Simulation summary

When gaseous PH2(OH)⁺ (doublet, cation of: hydroxyphosphine) is calculated with ωB97X-D3(BJ), the central atom–ligand distance d(P–H) is 1.410 angstrom, the P–O distance is 1.559 angstrom, the H–P–H interatomic angle is 111 °, the minimum H-P-O angle is 105 ° and the maximum H–P–O valence angle is 112 °.
We ran HSE06 on Cu on Si's site in 4H-SiC in P63mc (on the hexagonal site of Si, net spin 2 μB at charge -1 and 1 μB at charge -2) and found that its trap level E$_t$ − E$_v$ (-/2-) is 1.86 eV and its trap depth E$_c$ − E$_t$ (-/2-) is 1.28 eV.
When magnesia in Fm-3m, no. 225 (shear plane (111), shear direction [-1-12], remaining stresses zero) is calculated with PBEsol, the Cauchy shear stress τ under 1.4% shear deformation is 1.58 GPa, the Cauchy shear stress τ under 3.5% shear deformation is 3.86 GPa, the Cauchy shear stress τ under 7% shear deformation is 7.31 GPa, the Cauchy shear stress τ under 10.5% shear deformation is 10.2 GPa and the Cauchy shear stress τ under 14% shear deformation is 12.5 GPa.
We ran ωB97M-V/SMD//B3LYP-D4 on aqueous-phase Ge–H bond breaking by the OH⁻ ion in GeH(GeH$_3$)$_2$-H (a molecular model of germanium) (adduct-free direct pathway, 1 M etchant, 3 added explicit waters) (remark: this method missed its lab check; rough, as its top isn't a saddle; ωB97M-V's barriers for Ge and SiGe are far above those from measured etch rates) and found that its gas-phase electronic energy term in the Gibbs free energy barrier ΔG‡ at 25 °C is 87.9 kJ mol⁻¹, its solvation part of ΔG$_{act}$ (continuum model, T = 25 °C) is -11.6 kJ mol⁻¹, its ZPE contribution to ΔG‡ at 25 °C is -3.4 kJ mol⁻¹, its finite-temperature enthalpy correction to the Gibbs free energy barrier (without ZPVE) at 25 °C is 3.2 kJ mol⁻¹ and its entropy correction (-TΔS) to the Gibbs activation energy at 25 °C is 45.3 kJ mol⁻¹.
We ran r2SCAN+rVV10 on anatase-type TiO$_2$ with Ti-site co-doping by 2 La and 1 Mo per 8 formula units (stress-free P1 structure, lowest-energy arrangement identified, parent anatase axes, a ≤ b) (remark: this method missed its lab check; the anatase cell is probably only metastable; the anatase cell is partly reconstructed) and found that its soft-mode frequency along the a axis is 133 1/cm, its soft-mode frequency along the b axis is 495 1/cm, its soft-mode frequency along the c axis is 128 1/cm, its soft-mode dielectric strength normalised to the sum over all polar phonons (E ∥ a) is 0.25, its fractional soft-mode contribution to ε$_{ion}$ along b is 0.11 and its proportion of the ionic dielectric response along c arising from the soft phonon is 0.16.
When an ordered alloy formed by replacing 1 out of every 8 Si atoms with B in elemental silicon in Fd-3m, no. 227 (P-43m Si$_7$B cell, zero net charge, [111] tensile loading, transverse and shear stresses relaxed) is calculated with r2SCAN, the ΔV/V$_0$ at 1% tensile strain is 0.5 %, the ΔV/V$_0$ at 2.5% tensile strain is 1.2 %, the ΔV/V$_0$ at 5% tensile strain is 2.3 %, the ΔV/V$_0$ at 7.5% tensile strain is 3.8 %, the ΔV/V$_0$ at 10% tensile strain is 5.4 % and the ΔV/V$_0$ at 12.5% tensile strain is 7.2 %.
We ran optB88-vdW//rev-vdW-DF2 on the surface reaction Ir(CH$_2$CHCHCH$_2$)_ads → Ir(CH$_2$CHCCH$_2$)_ads + H_ads on single-crystal Ir(211) (remark: this method puts whole depositions too far uphill) and found that its reaction energy at infinite separation of the adsorbed species is 0.20 eV.
We ran ωB97M-V//ωB97X-D3(BJ) on the gas-phase silylation reaction MoCl$_4$ + SiH$_4$ → Mo(SiH$_3$)Cl$_3$ + HCl (remark: not checked against measurements) and found that its heat of reaction ΔH at 298 K is 74.9 kJ mol⁻¹, its Gibbs free energy of the products relative to the reactants at 100 °C and 1 bar is 69.3 kJ mol⁻¹, its Gibbs free energy of the products relative to the reactants at 200 °C and 1 bar is 67.6 kJ mol⁻¹, its Gibbs free energy of the products relative to the reactants at 300 °C and 1 bar is 65.8 kJ mol⁻¹ and its Gibbs free energy of the products relative to the reactants at 400 °C and 1 bar is 63.9 kJ mol⁻¹.
We ran HSE06 on an added N atom (bonded to 1 H at 1.02 Å, 1 Ga at 1.91 Å, 1 Zn at 2.02 Å and 1 Hf at 2.16 Å; 0.7 Å into the amorphous InGaZn4O7 from the interface) at an O vacancy with added NH (charge 0; 1.2 Å into the amorphous InGaZn4O7 from the interface) in a stack of amorphous HfO$_2$/amorphous InGaZn$_4$O$_7$ heterostructure (remark: one small model of the interface) and found that its IAO atomic charge of nitrogen in the electronic ground state is -1.06 e.
When wurtzite Al$_{0.75}$Sc$_{0.25}$N:O with 6.25% anion-site substitution and 2.08% of cation sites vacant for charge compensation (film orientation (0001), +1% biaxial strain, single quasi-random Al$_{35}$Sc$_{12}$N$_{45}$O$_3$ supercell, mono-domain) is calculated with LDA (remark: not checked against measurements), the piezoelectric coefficient e$_{33}$ is 2.55 C/m², the piezoelectric coefficient e$_{31}$ is -0.68 C/m², the piezoelectric coefficient e$_{15}$ is -0.23 C/m² and the e$_{31}$,f is -2.21 C/m².
We ran PBE0-D3(BJ)//ωB97X-D3(BJ) on the gas-phase dissociative ionization e⁻ + ZnO → Zn + O⁺ + 2 e⁻ (remark: not checked against measurements; the neutral has a lower form) and found that its thermodynamic threshold (T = 0 K) is 15.03 eV.
We ran ωB97M-V/C-PCM//B3LYP-D4 on aqueous Si-Ge scission with F⁻ as the etching species (Si(GeH$_3$)(OH)$_2$-GeH$_3$ cluster for SiGe) (extra explicit waters: 3, etchant: 1 M, mechanism: associative) (remark: this method missed its lab check) and found that its Gibbs free energy of the product complex relative to the separated reactants at 25 °C is -73.5 kJ mol⁻¹.
When an In atom (bonded to 5 O; 2.87 Å from the defect) at interstitial H (charge -1; as H on metal; nearest metals Zn at 1.7 Å, Zn at 1.7 Å, Zn at 2.7 Å, In at 2.9 Å and Zn at 3.0 Å) in amorphous In-Ga-Zn-O (In:Ga:Zn = 1:1:2) is calculated with LAK on r2SCAN geometries (remark: such values missed their lab check, which had only other elements; a learned potential made the glass; usually not the lowest form at this charge), the nuclear quadrupole interaction constant C_Q(¹¹⁵In) is -184 MHz.
When a Cr-for-Zr substitution (CrZr) in monoclinic zirconium oxide (lowest formation energy configuration for each q) is calculated with HSE06 (remark: the supercell may bias an open shell's anisotropy; not checked against measurements), the ΔE^f (q = 0, hydrostatic, ΔV/V$_0$ = -1.5%) is -80 meV, the ΔE^f (q = 0, hydrostatic, ΔV/V$_0$ = +1.5%) is 83 meV, the change in defect formation energy at -2% biaxial strain in the (001) plane for charge state 0 is -419 meV, the change in defect formation energy at +2% biaxial strain in the (001) plane for charge state 0 is 301 meV, the formation energy relative to the unstrained crystal at -1% strain under [100] uniaxial stress, defect charge 0 is -31 meV and the formation energy relative to the unstrained crystal at +1% strain under [100] uniaxial stress, defect charge 0 is 35 meV.
When perovskite SrTiO$_3$ with 2 Sc substituting for Ti and 1 O vacancy per 4 formula units (lowest-energy configuration found, zero stress, space group Cm, pseudocubic axes with a ≤ b ≤ c) is calculated with PBEsol on r2SCAN+rVV10 geometries (remark: this method missed its lab check), the clamped-ion permittivity ε$_∞$,a is 4.76, the relative permittivity at optical frequencies for E ∥ b is 4.77 and the electronic (ion-clamped) permittivity along c is 4.57.
We ran HSE06 on r2SCAN geometries on As-substituted 4H-SiC (P63mc, dopant concentration 7.6×10²⁰ cm⁻³, 1.56% of Si positions) (dopants: neutral and periodic, site: quasi-cubic, neighbors: 4 C, lattice: undoped r2SCAN, site symmetry: 3m, SOC: off) (remark: not checked against measurements; another form is close in energy, and other methods may prefer it) and found that its ratio of doped to pristine band group velocity at the Fermi level, with supercell folding corrected for is 0.95, its retained spectral weight (unfolded band, Fermi surface) is 97 %, its As character of the band at the Fermi surface is 5.8 % and its host band weight on the substitution site before doping (at the Fermi surface) is 1.0 %.
When a Zn atom (neighbours O at 1.96, 1.97, 1.98 and 2.11 Å; H at 1.74 Å; nearest metal Zn at 2.90 Å; 1.74 Å from the defect) at interstitial H (charge 0; as H on metal; nearest metals Zn at 1.7 Å, In at 2.5 Å, Zn at 3.1 Å, In at 3.1 Å and In at 3.3 Å) in amorphous In-Ga-Zn-O (In:Ga:Zn = 5:1:6) is calculated with r2SCAN (remark: a learned potential made the glass; the structure isn't a minimum in HSE06; this form is never the stable one in HSE06), the s-orbital spin population in the atom's PAW sphere is -0.018 electrons, the p contribution to the atom's net spin in its projector augmented-wave (PAW) sphere is -0.006 electrons and the local d spin magnetization in the PAW sphere is 0.084 electrons.
When the reaction RuH(PF2)* → Ru(PF2)* + H* on Ru(0001) is calculated with rev-vdW-DF2, the Ru-H bond length in the transition state (breaking bond) is 2.34 angstrom, the magnitude of the imaginary frequency at the transition state in the rigid-slab approximation is 206 1/cm, the net adsorbate charge at the transition state from Bader analysis is -0.39 e and the ZPE correction to the forward barrier is -0.06 eV.
We ran HSE06-D3(BJ) on r2SCAN+rVV10 geometries on antiparallel-stacked bilayer HfS$_2$ (AbC CbA) (anion sites in capitals, lowest plane first, at a biaxial strain of +4%) (remark: not checked against measurements; sensitive to the layer spacing, which this method didn't relax) and found that its energy difference relative to the AbC AcB stacking configuration is 101.33 meV per unit cell.
When SiMe3Cl adsorbed on fluorinated wurtzite ZnO(10-10), with 11.9 F per nm² (not dissociated, surface concentration 0.75E14 cm-2) is calculated with rev-vdW-DF2//r2SCAN+rVV10 (remark: not checked against measurements; the surface is metastable, as it has a lower form; at best metastable, as a reacted form is lower in r2SCAN+rVV10; a bond of the surface opens), the adsorption energy (negative if bound) is -0.66 eV.
When an isolated pair of neutral B and Hf atoms (lowest electronic state found, relative to the separate atoms) is calculated with scalar-relativistic r2SCAN (remark: not checked against measurements; lacks spin-orbit coupling, which matters here), the potential energy of interaction with the atoms 1.3 Å apart is 7.661 eV, the potential energy of interaction with the atoms 1.4 Å apart is 3.919 eV, the potential energy of interaction with the atoms 1.5 Å apart is 1.463 eV, the potential energy of interaction with the atoms 1.6 Å apart is -0.243 eV and the potential energy of interaction with the atoms 1.8 Å apart is -2.117 eV.
When a Hf-for-Si substitution (HfSi) in β-trisilicon tetranitride (spin state with total moment 0 μB for defect charge 0 and 1 μB for defect charge -1) is calculated with HISS (remark: such values missed their lab check), the emission FWHM at 0 K for hole capture in charge state -1 is 0.60 eV.
When the dissociation of adsorbed CHNH$_2$ into adsorbed NH$_2$ and CH on the Al-terminated Al$_3$Ti(110) surface is calculated with RPBE//rev-vdW-DF2 (remark: not checked against measurements), the reaction energy at infinite separation of the adsorbed species is -1.19 eV.
When an O atom (bonded to 2 In, 1 Ga and 1 Zn at 2.00 to 2.16 Å) in reduced-density amorphous InGaZnO$_4$ (ρ = 5.53 g cm⁻³) (undefected host, quenched structure no. 6) is calculated with r2SCAN with semicore states (remark: such values missed their lab check; a learned potential made the glass), the ¹⁷O quadrupole coupling constant (C_Q) is -3.03 MHz.
We ran rev-vdW-DF2 on an ordered monolayer of the carboxylic acid C19H38O2 (R-COOH → RCOO* + H*, R = octadecyl, H* on a surface anion) on bare m-HfO$_2$(001) surface (coverage 2.53 molecules nm⁻², 2 per surface cell) (remark: this kind of calculation missed its lab check; such tilts were far too large; includes a rearrangement of the surface) and found that its average tail tilt angle from the surface normal is 63.5 °.
When polar orthorhombic (Pca21) Hf0.5Zr0.5O2 with Y on 6.25% of the cation sites and compensating vacancies on 1.56% of the O sites ((111) film at +1% biaxial strain, one quasi-random Hf15Zr15Y2O63 cell, uniform polarization reversal with oxygen crossing the cation planes, through Pbcm) is calculated with LDA (remark: not checked against measurements), the activation barrier for ferroelectric switching is 155.4 meV per formula unit, the ΔE(reversed − initial), same dopant site occupancy is -0.2 meV per formula unit and the ferroelectric polarization P$_s$ along c, half of the total reversal 2P_s is 67.5 μC/cm2.
When the splitting of a free AlBrI$_2$ molecule into neutral AlBrI and I fragments is calculated with CCSD(T)//ωB97X-D3(BJ) (remark: not checked against measurements), the bond dissociation energy D_0 is 3.34 eV.
We ran transition-state theory on HSE06-D3(BJ)//r2SCAN+rVV10 on the reaction O-[C4H12NSi]* + Ru(EtCp)2 → O-Ru(EtCp)* + [C4H12NSi]EtCp (Ru(EtCp)2 = bis(ethylcyclopentadienyl)ruthenium) at a full inhibitor layer of bis(dimethylamino)dimethylsilane (bound by SiMe2(NMe2)2 + H* → SiC4H12N* + C2H7N; 1.8 per nm²) on non-crystalline Al$_2$O$_3$ with 7.2 surface OH groups per square nanometer (surface cell area 1.11 nm², p = 10 Pa) (remark: not checked against measurements; from a constrained structure, not a true saddle; one patch of a glass that a learned potential made; the final products' energy is unknown; the slab has a lower form; with estimated vibrations) and found that its log10 of net reaction events per site per second at 150 °C, disregarding competing reactions is -69.9, its log10 of net reaction events per site per second at 250 °C, disregarding competing reactions is -57.0 and its log10 of net reaction events per site per second at 350 °C, disregarding competing reactions is -48.2.
When the Ne–Ca pair (neutral atoms, isolated) (lowest-energy state found, ratio of the interatomic potential to the unscreened nuclear repulsion) is calculated with scalar-relativistic r2SCAN (remark: not checked against measurements), the screening function φ(0.4 Å) is 0.131, the screening function φ(0.45 Å) is 0.110, the screening function φ(0.5 Å) is 0.0902, the screening function φ(0.6 Å) is 0.0600, the screening function φ(0.7 Å) is 0.0412 and the screening function φ(0.8 Å) is 0.0296.
We ran ωB97M-V//r2SCAN+rVV10 on the ligand transfer O* + Hhfac → O-H* + hfac*, which hands hfac to a top Sn atom (originally bonded to 5 O) on pristine rutile SnO$_2$(110) (1.29 nm² supercell) (remark: not checked against measurements; sensitive to the slab's thickness) and found that its adsorption energy of the reactant in the initial state, negative when bound is -1.82 eV and its reaction energy from the separated reactants to the product is -3.42 eV.
We ran rev-vdW-DF2//r2SCAN+rVV10 on the reaction O-H* + Ru(EtCp)2 → O-Ru(EtCp)* + EtCpH (Ru(EtCp)2 = bis(ethylcyclopentadienyl)ruthenium) on Cu$_2$O(100) slab with 5.6 bridge-bonded OH per nm² (native Cu oxide model) (surface cell area 1.43 nm²) (remark: not checked against measurements) and found that its ΔE$_r$ for forming the adsorbed products from the non-interacting reactants is 0.58 eV, its energy of the separated products relative to the separated reactants is 1.54 eV, its overall reaction energy, separated reactants to separated products (annealed surface) is 1.34 eV and its energy of desorption of the volatile product is 0.95 eV.
When an H atom (of a hydroxyl; nearest O at 0.971 and 2.12 Å; its O has Zn at 2.02 Å (which has 4 O), Ga at 2.03 Å (5 O), In at 2.30 Å (6 O)) at interstitial H (charge +1; as a hydroxyl; nearest metals Ga at 2.4 Å, In at 2.5 Å, Ga at 2.5 Å, Zn at 2.6 Å and Ga at 2.9 Å) in amorphous In-Ga-Zn-O (In:Ga:Zn = 2:2:1) is calculated with LAK on r2SCAN geometries (remark: such values missed their lab check, which had only other elements; a learned potential made the glass), the C_Q (e²qQ/h) of ²H is 0.274 MHz and the η$_Q$ is 0.07.